Computed values

Formula & Symmetry & System & Method & Remark & Result \\
\hline
the aqueous cleavage of the Si-O bond of Si(OH)3-OSiH3 (a cluster model of SiO2) by water (helped by H3PO4) & - & 3 further explicit waters, etchant at 1 mol/L, associative path & ωB97M-V/C-PCM//B3LYP-D4 & this method missed its lab check & Gibbs energy of the third intermediate relative to the separated reactants (adduct, 25 °C) 65.1 kJ/mol \\
amorphous In-Zn-O with In:Zn = 1:3 & - & O atom (bonded to 1 In and 3 Zn; 2.76 Å from the defect) at interstitial H (charge -1; as H on metal; nearest metals In at 1.8 Å, Zn at 2.5 Å, Zn at 2.6 Å, Zn at 2.7 Å and Zn at 3.2 Å) & DFT-r2SCAN & such values missed their lab check; a learned potential made the glass; usually not the lowest form at this charge & quadrupole coupling C_Q of ¹⁷O 1.50 MHz; field-gradient asymmetry η 0.50 \\
pristine SrO-terminated (001) facet of SrTiO$_3$ in its tetragonal phase & - & etch step CCl4(g) → CCl3 (on 1 Sr) + Cl (on 2 Sr), where the CCl3 is held only through its Cl, with no bond from its C to the surface (CCl4 breaking its C-Cl bond), surface area of 1.21 nm² per cell & transition-state theory on HSE06-D3(BJ)//r2SCAN+rVV10 & not checked against measurements; a structure isn't fully relaxed; the path was followed in a higher electronic state & log10 of the rate of crossing the barrier in s⁻¹ (from the gas at 1 Torr, per free site, 250 °C) -4.0; log10 of the rate of crossing the barrier in s⁻¹ (from the gas at 1 Torr, per free site, 600 °C) -1.2; log10 of the rate constant of crossing the barrier in s⁻¹ (from the adsorbed state, 25 °C) -10.6; log10 of the rate constant of crossing the barrier in s⁻¹ (from the adsorbed state, 250 °C) -0.3; log10 of the rate constant of crossing the barrier in s⁻¹ (from the adsorbed state, 600 °C) 5.2 \\
NbB$_2$ & No. 191 & substitutional Na impurity at the Nb site (Na$_{Nb}$) & PBEsol on r2SCAN geometries & not checked against measurements & solution energy (against bulk Na and bulk Nb) 2.14 eV \\
amorphous InGaZnO$_4$ with 6.9 OH/nm² & - & band of the O-H stretch of weakly hydrogen-bonded OH bonded to Ga (one mode per cell) at the reacting site before the step O-H* + O-ZnEt* → (O)2Zn* + C2H6 (earlier: ZnEt2 binds at O-H and loses Et as C2H6), in-plane cell area of 1.2 nm² & rev-vdW-DF2 & not checked against measurements; one small patch, and a learned potential made the glass & infrared intensity (per cell, field normal to the surface) 4.7 km/mol \\
HfZrO4 & Pc & Al on Hf's site next to Y on Hf's site, polar orthorhombic phase, Hf and Zr in alternate (001) planes, charge -1, spin 1/2, about C1 symmetry, nucleus: Hf with 7 O at 2.06 to 2.22 Å, 3.63 Å from the atom with the most spin & DFT-HSE06 & this charge is never the stable one; the isotropic part lacks core polarization & isotropic ¹⁷⁷Hf hyperfine coupling a -8.08 MHz; axial ¹⁷⁷Hf hyperfine coupling b (A∥ = a + 2b) 0.28 MHz \\
alpha-Al$_2$O$_3$ & - & substitutional Zn impurity at the Al site complexed with a substitutional Mg impurity at the Al site (Zn$_{Al}$–Mg$_{Al}$), charge -1, spin 1/2, about C1 symmetry, nucleus: Al with 6 O at 1.86 to 1.97 Å, 1.86 Å from the atom with the most spin & r2SCAN on HSE06 geometries & HSE06, which gave the structure, may spread the hole too far; the isotropic part lacks core polarization & isotropic ²⁷Al hyperfine coupling a -12.9 MHz; axial ²⁷Al hyperfine coupling b (A∥ = a + 2b) 0.56 MHz \\
zircon-type HfSiO$_4$ & - & substitutional La impurity at the Hf site complexed with a substitutional B impurity at the Si site (La$_{Hf}$–B$_{Si}$), charge-state-specific ground-state geometry & DFT-HSE06 & the supercell may bias an open shell's anisotropy; not checked against measurements & change in formation energy at a hydrostatic volume change of -1.5% (charge -1, Fermi level at the valence band top) 230 meV; change in formation energy at a hydrostatic volume change of +1.5% (charge -1, Fermi level at the valence band top) -237 meV; change in formation energy at -2% biaxial strain in the (001) plane (charge -1, Fermi level at the valence band top) 372 meV; change in formation energy at +2% biaxial strain in the (001) plane (charge -1, Fermi level at the valence band top) -392 meV; change in formation energy at -1% strain under uniaxial stress along [100] in the most favourable orientation (charge -1, Fermi level at the valence band top) 84 meV; change in formation energy at +1% strain under uniaxial stress along [100] in the most favourable orientation (charge -1, Fermi level at the valence band top) -96 meV \\
amorphous mixed oxide of indium, gallium and zinc in the atomic proportions 3:2:1 & - & O atom (bonded to 1 In, 2 Ga and 1 Zn; 2.64 Å from the defect) at an O vacancy (charge 0; the missing O was bonded to 2 In, 1 Ga and 1 Zn; nearest metals In at 1.7 Å, Ga at 1.8 Å, Zn at 2.2 Å, In at 2.4 Å and In at 3.4 Å) & LAK on r2SCAN geometries & such values missed their lab check; a learned potential made the glass & quadrupole coupling C_Q of ¹⁷O 1.78 MHz \\
dissociation of adsorbed RhCl(CO)$_2$ into adsorbed Rh(CO)$_2$ and Cl on Zn-precovered Rh(111) (15.9 Zn atoms per nm²) & - & in-plane cell area 1.01 nm² & harmonic transition-state theory on RPBE//rev-vdW-DF2 & it may split as it lands; may be too fast, as any rise to the separated fragments isn't counted & log10 of the forward rate constant in s⁻¹ (200 °C) 12.3; log10 of the forward rate constant in s⁻¹ (300 °C) 12.4; log10 of the forward rate constant in s⁻¹ (400 °C) 12.4 \\
Ti(CH$_3$)Cl$_3$ + SiH$_2$Cl$_2$ → Ti(SiHCl$_2$)Cl$_3$ + CH$_4$ (silylation, gas phase) & - & - & PBE0-D3(BJ)//ωB97X-D3(BJ) & not checked against measurements & activation enthalpy at 298 K (from separated reactants, singlet path) 89.9 kJ/mol \\
TiN & No. 225 & Cd diffusion via vacancies, substitutional on the N site, paired with V_N & optB86b-vdW on r2SCAN geometries & the same calculation in r2SCAN missed its lab check & activation energy of diffusion at a fixed vacancy concentration 3.22 eV \\
amorphous In-Zn-O with In:Zn = 5:1 & - & O atom (bonded to 3 In and 1 Zn; to 2 In and 1 Zn without the defect; 3.33 Å from the defect) at interstitial H (charge -1; as a hydroxyl; nearest metals In at 2.4 Å, Zn at 2.5 Å, In at 2.7 Å, In at 2.9 Å and In at 2.9 Å) & DFT-r2SCAN & such values missed their lab check; a learned potential made the glass; it may ionize in a larger cell; metals trap two of the electrons, and in HSE06 such forms are almost never as stable as charge +1 & quadrupole coupling C_Q of ¹⁷O -1.25 MHz; field-gradient asymmetry η 0.38 \\
cristobalite-like GeSe$_2$ & No. 122 & substitutional Te impurity at the Se site (Te$_{Se}$) & DFT-HSE06 & a charge may not be stable; the host's gap may be too narrow & transition level above valence band (0/-2) 2.17 eV; transition level below conduction band (0/-2) 0.27 eV \\
the reaction SiH3CH3* → SiH2CH3* + H* on Si-terminated tetragonal MoSi2(112) precovered with 6.5 CH3 per nm² & - & 1.24 nm² cell & harmonic transition-state theory on optB88-vdW//rev-vdW-DF2 & the same calculation in rev-vdW-DF2 missed its lab check on clean surfaces' barriers; the surface itself rearranges; the layer rearranges into a lower form than its reference; the layer has a lower arrangement that the search missed; the barrier may be far too high, as the path may not begin at the reactant's lowest pose; counts from the reactant's rearranged layer; the top may be too high, as its layer is in a higher form than the reactant's; may include a further rebuilding of the surface; the barrier may be far too high, as the top wasn't joined to the reactant; no saddle, as the path falls straight to the products & log10 of the forward rate constant in s⁻¹ (200 °C) 2.6; log10 of the forward rate constant in s⁻¹ (300 °C) 4.0; log10 of the forward rate constant in s⁻¹ (400 °C) 5.0 \\
BiSbTe$_3$ & No. 10 & substitutional Ir impurity at the Sb site (Ir$_{Sb}$), atomically ordered alloy & r2SCAN+rVV10 with HSE06 band edges & this method missed its lab check & only stable charge 0.00 e \\
Al(C$_2$H$_5$)$_3$ adsorbed on Al/Sc-terminated Al$_3$Sc(111) precovered with 2.5 Me-amd per nm² & - & 2.03 nm² cell, Me-amd: N,N'-dimethylacetamidinate & RPBE//rev-vdW-DF2 & the same calculation in rev-vdW-DF2 missed its lab check on clean surfaces; the layer rearranges into a higher form than its reference, and a lower one may exist; the clean surface's cell may differ in width & change in adsorption energy from the clean surface (positive if weaker) 1.06 eV \\
bare MgO(100) & - & C atom (in a molecule with no bond to the surface; bonded to H, 2 C and Hf; one of 5 alike) of intact adsorbed HfCp(NMe2)3, coverage 0.71 per nm² & HSE06 ΔSCF on r2SCAN+rVV10 geometries & not checked against measurements & core-level C 1s binding-energy shift (relative to C bonded to H, 2 C and Hf in gaseous HfCp(NMe2)3) 0.03 eV \\
Al(CH3)2Cl adsorbed on Al-terminated θ-CuAl2(001) precovered with 1.1 iPr-amd per nm² & - & 1.83 nm² cell, iPr-amd: N,N'-diisopropylacetamidinate & r2SCAN+rVV10//rev-vdW-DF2 & the same calculation in rev-vdW-DF2 missed its lab check on clean surfaces; the clean surface's cell may differ in width & change in adsorption energy from the clean surface (positive if weaker) -0.04 eV \\
bare hexagonal La2O3(0001) & - & ordered monolayer of the sulfonic acid C10H5F17O3S (R-SO3H → RSO3* + H*, R = 1H,1H,2H,2H-perfluorodecyl, H* on a surface anion), 3.74 molecules per nm², 2 per cell & rev-vdW-DF2 & this kind of calculation missed its lab check; such tilts were far too large; includes a rearrangement of the surface & mean tilt of the tails from the surface normal 23.5 degrees \\
reaction HCOOH* → HCO* + OH* on Ir(111) precovered with 1.9 hfac per nm² & - & 1.61 nm² cell, hfac: hexafluoroacetylacetonate & harmonic transition-state theory on optB88-vdW//rev-vdW-DF2 & the same calculation in rev-vdW-DF2 missed its lab check on clean surfaces' barriers & log10 of the forward rate constant in s⁻¹ (200 °C) 6.3; log10 of the forward rate constant in s⁻¹ (300 °C) 7.2; log10 of the forward rate constant in s⁻¹ (400 °C) 7.9 \\
rhombohedral BaTiO3 & R3m & Rh on Ba's site & DD-RSH-CAM & - & zero phonon line (hole capture at charge 0) 2.77 eV; relaxation energy (hole capture at charge 0) 2.15 eV; mean phonon energy (hole capture at charge 0) 41 meV; classical barrier to nonradiative capture (hole capture at charge 0) 0.05 eV \\
gaseous B(SiMe3)Cl2 & - & name: dichloro(trimethylsilyl)borane & G0W0@ωB97X-D3(BJ)//ωB97X-D3(BJ) & - & binding energy of occupied level 7 (counted from the highest, with levels of like energy grouped) 14.0 eV; binding energy of occupied level 8 (counted from the highest, with levels of like energy grouped) 14.5 eV; binding energy of occupied level 9 (counted from the highest, with levels of like energy grouped) 14.7 eV; binding energy of occupied level 10 (counted from the highest, with levels of like energy grouped) 14.8 eV; binding energy of occupied level 11 (counted from the highest, with levels of like energy grouped) 15.8 eV; binding energy of occupied level 12 (counted from the highest, with levels of like energy grouped) 17.4 eV \\
amorphous In-Zn-O with In:Zn = 2:1 & - & O atom (bonded to 4 In; 2.67 Å from the defect) at interstitial H (charge -1; as H on metal; nearest metals Zn at 1.7 Å, In at 1.9 Å, In at 2.7 Å, In at 3.1 Å and In at 3.2 Å) & HSE06 on r2SCAN geometries & such values missed their lab check; a learned potential made the glass; usually not the lowest form at this charge & quadrupole coupling C_Q of ¹⁷O -2.73 MHz \\
wurtzite AlN & - & substitutional Mo impurity at the Al site (Mo$_{Al}$), total spin moment of 3 μB in the 0 charge state and 4 μB in the -1 charge state, with a metastable structure in the 0 charge state & DD-r2SCAN & - & mass-weighted displacement ΔQ between the charge states (0/-1) 1.65 amu^½ Å; largest displacement of an atom between the charge states (0/-1) 0.14 Å \\
gaseous WCl3 & - & name: tungsten trichloride & binary-encounter-Bethe (BEB) theory on G0W0 levels//ωB97X-D3(BJ) & not checked against measurements & total electron-impact ionization cross section at 70 eV 15.6 Å²; total electron-impact ionization cross section at 100 eV 14.9 Å²; total electron-impact ionization cross section at 200 eV 11.5 Å²; total electron-impact ionization cross section at 500 eV 6.60 Å²; total electron-impact ionization cross section at 1000 eV 3.96 Å² \\
hydrolytic Si–N scission mediated by aqueous H$_2$SO$_4$ in a Si(NHSiH$_3$)$_2$F-NHSiH$_3$ cluster representing silicon nitride & - & 3 additional explicit water molecules, 1 M preassociated etchant, associative pathway & LC-ωPBE-D3(BJ)/SMD//B3LYP-D4 & this method missed its lab check; no saddle was found, so a constrained structure stands in for it & Gibbs energy of the first transition state relative to the separated reactants (Si-O forms, 25 °C) 29.1 kJ/mol \\
amorphous mixed oxide of indium, gallium and zinc in the atomic proportions 2:1:3 & - & O atom (bonded to 2 In and 2 Zn; 3.27 Å from the defect) at an O vacancy (charge 0; the missing O was bonded to 3 In and 1 Zn; nearest metals Zn at 1.9 Å, In at 1.9 Å, In at 2.1 Å, In at 2.3 Å and Ga at 3.3 Å) & DFT-r2SCAN & such values missed their lab check; a learned potential made the glass & quadrupole coupling C_Q of ¹⁷O 1.08 MHz; field-gradient asymmetry η 0.70 \\
amorphous mixed oxide of indium, gallium and zinc in the atomic proportions 2:1:2 & - & O atom (of a hydroxyl; neighbours Zn at 2.07 Å (which has 4 O), In at 2.27 Å (6 O), In at 2.37 Å (6 O); H at 0.970 Å; 0.97 Å from the defect) at interstitial H (charge +1; as a hydroxyl; nearest metals Zn at 2.4 Å, In at 2.7 Å, In at 2.7 Å, In at 2.8 Å and Zn at 2.9 Å), spectral broadening 1 eV, measured ZnO peak used as the energy calibration standard & r2SCAN with half a core hole & such values missed their lab check; a learned potential made the glass & onset of the O K-edge absorption (where the cross-section reaches 0.25 Mb) 533.69 eV; centroid of the O K-edge absorption (over 528 to 548 eV) 539.46 eV; peak energy of the O K-edge absorption (1st of 2 peaks) 537.0 eV; peak energy of the O K-edge absorption (2nd of 2 peaks) 539.6 eV \\
near-interface V_Si under pseudomorphic Ge on the (001) face of Si & - & d = 0.7 Å into Si from interface 1, site coordinated by 2 Ge and 2 Si atoms & DFT-HSE06 & one site in one model; one charge is only metastable; a nearby site is lower; a lower state of another sort isn't counted; this method missed its lab check & transition level above valence band of Ge (0/-1) -0.15 eV; transition level below conduction band of Ge (0/-1) 0.60 eV; transition level above valence band of Si (0/-1) 0.81 eV; transition level below conduction band of Si (0/-1) 0.31 eV; transition level above valence band of Ge (-1/-2) 0.17 eV; transition level below conduction band of Ge (-1/-2) 0.27 eV \\
beta-Si3N4 & P63/m & Ge on Si's site next to Si on N's site, charge +2, spin 1/2, on the N site with 3 Si at a mean 1.74 Å, about Cs symmetry, nucleus: N with 3 Si at 1.72 to 1.79 Å, 2.5 Å from the atom with the most spin, mean of 2 alike & PBEsol on HSE06 geometries & - & isotropic ¹⁴N hyperfine coupling a 9.60 MHz; axial ¹⁴N hyperfine coupling b (A∥ = a + 2b) 1.79 MHz; quadrupole coupling eQVzz/h of ¹⁴N -1.15 MHz; net spin on the atom (in its Voronoi cell) 0.039 electrons \\
otherwise clean 2×1-reconstructed Ge(001) under an in-plane strain of −1.5% & - & reaction SiH2Cl* → SiHCl* + H* (decomposition of an adsorbed fragment; the group's H moves to a surface Ge atom that is three or more bonds from its site, and its Si atom bonds to a surface Ge atom that is two bonds from its site) at the two atoms of one dimer (Ge-SiH2Cl and Ge-Cl), A = 2.48 nm² per surface cell & HSE06-D3(BJ)//r2SCAN+rVV10 & not checked against measurements; the reference surface relaxed to a lower form; the surface rearranged as it relaxed & reaction energy (to the product, at the best site found) -0.19 eV \\